- the reaction MoO(HCl)(NH2)* → MoO(NH2)* + HCl* on Mo/N-terminated β-Mo2N(001): harmonic transition-state theory on optB88-vdW//rev-vdW-DF2 (remark: the same calculation in rev-vdW-DF2 missed its lab check on barriers; only an estimate, as no saddle converged) log10 of the backward rate constant in site⁻¹ s⁻¹ at 300 °C and unit coverages 5.0
- the reaction CH3CHCHC* → CH2CHCHC* + H* on Si-terminated tetragonal WSi2(112): harmonic transition-state theory on RPBE//rev-vdW-DF2 (remark: the surface itself rearranges) log10 of the backward rate constant in site⁻¹ s⁻¹ at 300 °C and unit coverages 0.1
- SiFI3* → SiI3* + F* on the Si-terminated tetragonal MoSi2(112) surface: harmonic transition-state theory on r2SCAN+rVV10//rev-vdW-DF2 (remark: the same calculation in rev-vdW-DF2 missed its lab check on barriers; the path may rise further; a lower path, on which other bonds change too, may exist; the barrier may be far too high, as the path may not begin at the reactant's lowest pose; only an estimate, as no saddle converged) log10 of the backward rate constant in site⁻¹ s⁻¹ at 300 °C and unit coverages -9.1, log10 γ at 300 °C, γ = reaction probability per gas-surface collision -6.9
- decomposition of adsorbed Al(CH2CHCH2)(C2H5)2 to adsorbed Al(CH2CHCH2)(C2H5) and adsorbed C2H5 on Al/Rh-terminated RhAl(110): harmonic transition-state theory on r2SCAN+rVV10//rev-vdW-DF2 (remark: the same calculation in rev-vdW-DF2 missed its lab check on barriers; a bond is so stretched that an adsorbate may be little more than its pieces) log10 of the backward rate constant in site⁻¹ s⁻¹ at 300 °C and unit coverages 8.7